compound & symmetry & functional & remark & magnetic moment [μB/atom] \\
\hline
CdCr2SeS3 & Imm2 & HSE06 & - & 0.9 \\
Fe7Ge4 & No. 63 & r2SCAN & the magnetic order is undecided & 1.1 \\
MgFeIr & No. 74 & r2SCAN & - & 0.0 \\
Pt2Si3 & No. 194 & r2SCAN & - & 0.0 \\